First-principles data

We ran DFT-r2SCAN on Si-site P at the (113) twin boundary in the C54 phase of TiSi₂ (substitution at the Si position 2.7 Å out of the GB plane, 1 solute/0.72 nm², a-axis shortest, c-axis longest) (remark: not checked against measurements) and found that its segregation energy from a substitutional site in bulk TiSi2 (negative if bound) is -0.02 eV.